The (110) face of TaW3 in Fm-3m, #225 was studied in DFT-r2SCAN, where its work function equals 4.78 eV.

The (110) face of TaSn in P2_13, #198 was studied in DFT-r2SCAN, where its work function equals 4.58 eV.

Within DFT-r2SCAN, the (001) face of ScIrCu in Imma, #74 is found to have a work function of 3.89 eV.

The (102) face of Cu3Ga in Pmmn, #59 was studied in DFT-r2SCAN, where its work function equals 4.74 eV.